First-principles data

rev-vdW-DF2 gives Ru(PF$_3$)$_3$ adsorbed on the Ru(0001) surface (remark: some starts fell apart, so it may be short-lived) a nearest-neighbor distance from adsorbate Ru to surface Ru of 2.67 Å, an intramolecular Ru–P bond length of the adsorbed species of 2.20 Å and an intramolecular F–P bond length of the adsorbed species of 1.58 Å.